## LuAg4(100) [I4/m], 9.9 Å thick
vdW-DF results
E_vac − EF: 3.80 eV

## BaMgAu2Ga [I-4m2], (100) surface, 8.9 Å film
r²SCAN+SOC results
remark: doubtful: it includes the strain energy of another functional's geometry
specific surface energy: 0.81 J m⁻²

## LaRhSi2 [Cmcm], (001) surface, 6.3 Å film
PBEsol results
specific surface energy: 1.43 J m⁻²

## Ca4PdO6 [R-3c], nitrogen dopant on an oxygen site, 1/24 substitution
HSE06 results
calculated largest spacing between adjacent energy levels near the Fermi level: 2.523 eV
calculated HOMO-LUMO gap: 2.523 eV
total magnetic moment per cell: 1 μ_B
largest local spin magnetic moment μ_spin: 0.698 μ_B

## Zr3VIn2C2(11-20) [P3m1], 6.5 Å thick
r2SCAN results
E_vac − EF: 3.29 eV

## BaSrCu2Si2, thin (11-20)-oriented layer, thickness of about 8 Å, with substitution of the outermost Ba by La
PBEsol results
E_vac − EF: 3.50 eV

## α-MoB2 [P6/mmm], Se substituting for B, 12.5% Se
r2SCAN results
average distance from the dopant site to its 3 nearest neighbors: 2.691 Å
per-atom volume change ΔV/V0: 47.90 %

## Y3Co2Sn3(010) [C2/m], 10.8 Å thick
r2SCAN results
average distance from each atom to its closest neighbor: 2.696 Å
slab thickness d between the centres of the outermost atoms: 9.101 Å
separation of the closest pair of atoms: 2.416 Å

## SrFeB [P4/nmm]
PBEsol+DMFT results
calculated band-gap energy: 0.00 eV

## Sr3PbTe4(110) [P4/mmm], 16.4 Å thick
r²SCAN+rVV10 results
EA: 3.00 eV

## BeAs2 [C2/c], antimony dopant on an arsenic site (site 2 of 5), 1/16 substitution
PBEsol results
calculated largest spacing between adjacent energy levels near the Fermi level: 0.248 eV
calculated HOMO-LUMO gap: 0.248 eV

## Ti4GeC2Bi [P-6m2], neutral titanium-on-bismuth antisite, 32-atom host supercell
LDA (VWN) results
density of electronic states g(E) within roughly 0.4 eV on either side of the Fermi level: 0.636 states/eV per atom

## Rb2GeF6 (rubidium hexafluorogermanate) [P-3m1]
WC results
remark: doubtful: it includes the strain energy of another functional's geometry
enthalpy of formation: -2.75 eV atom⁻¹

## YAlCO(11-20) [R-3m], 8.6 Å thick
r²SCAN+D3(BJ)-ATM results
specific surface energy: 2.05 J m⁻²

## Pb5SnS4Se2(10-10) [P-3m1], 10.9 Å thick
r2SCAN results
specific surface energy: 0.36 J m⁻²

## ZrNi4Cu [F-43m], neutral zirconium-on-copper antisite, relative to the pure elements, supercell of 24 atoms
r²SCAN+rVV10 results
energy of formation: -0.44 eV